| formula | space group | system | theory | remark | result |
|---|---|---|---|---|---|
| MgO | Fm-3m | substitutional Os on the Mg site, charge -1, spin 1/2, about D4h symmetry, nucleus: Mg with 6 O at 1.90 to 2.13 Å, 4.33 Å from the atom with the most spin, mean of 2 alike | HSE06 | the isotropic part lacks core polarization | smallest-magnitude principal value of the ²⁵Mg hyperfine tensor -9.24 MHz; principal value of A(²⁵Mg) with the second-largest magnitude -9.24 MHz; principal value of A(²⁵Mg) with the greatest magnitude -10.9 MHz |
| the reaction Ir(CH2CHCH)* → Ir* + CH2CHCH* on Al/Ir-terminated IrAl(110) precovered with 5.9 Al(CH3) per nm² | - | 1.02 nm² cell | optB88-vdW//rev-vdW-DF2 | the same calculation in rev-vdW-DF2 missed its lab check on clean surfaces' barriers; the layer rearranges into a higher form than its reference, and a lower one may exist; an adsorbed state may be short-lived; the saddle is mainly another motion than the bond's breaking | energy barrier for the surface reaction from the adsorbed initial state 1.86 eV |